Crystal; Symmetry; Case; Method; Remark; Result
Cu; Fm-3m; Fe on Cu's site at the intrinsic stacking fault on (111); r2SCAN meta-GGA; an electronic state is unsure; "magnetic moment of Fe (on the site nearest the fault plane) 2.98 μB; magnetic moment of Fe (far from the fault) 2.96 μB"
amorphous Al2O3 with 7.2 OH per nm²; -; "reaction PhSH → SPh* + H* (by S-H scission; PhSH = benzenethiol), 1.11 nm² cell"; optB88-vdW//r2SCAN+rVV10; "r2SCAN+rVV10 missed its lab check on barriers; one patch of a glass that a learned potential made; the slab has a lower form"; "activation barrier (from the adsorbed state) 0.78 eV; transition-state energy (relative to the separated reactants) -0.41 eV"